Computed values

According to DFT (r2SCAN), an In atom (bonded to 5 O; 3.62 Å from the defect) at an O vacancy (charge +2; the missing O was bonded to 4 In; nearest metals In at 2.0 Å, In at 2.3 Å, In at 2.4 Å, In at 2.4 Å and Ga at 3.3 Å) in amorphous In-Ga-Zn-O (In:Ga:Zn = 3:1:2) (remark: not checked against measurements; a learned potential made the glass; includes a lasting rearrangement of the glass; without the cell's charged background, about 0.2 eV higher per unit of positive charge; with the core hole its sign may differ) has an In 1s BE shift (initial state only) vs. mean In BE of the defect-free film of -0.08 eV and a ΔEB(In 1s, initial state) with respect to the same site in the defect-free cell of -0.32 eV.
At the DFT (r2SCAN) level, an In atom (bonded to 5 O; 2.90 Å from the defect) at interstitial H (charge +1; as a hydroxyl; nearest metals Zn at 2.3 Å, In at 2.5 Å, Zn at 2.8 Å, In at 2.9 Å and Zn at 3.1 Å) in amorphous InGaZnO4 (cooled at 270 K/ps) (remark: not checked against measurements; a learned potential made the glass; without the cell's charged background, about 0.2 eV higher per unit of positive charge; with the core hole its sign may differ) shows an In 1s BE shift (initial state only) vs. mean In BE of the defect-free film of 0.30 eV and a ΔEB(In 1s, initial state) with respect to the same site in the defect-free cell of 0.13 eV.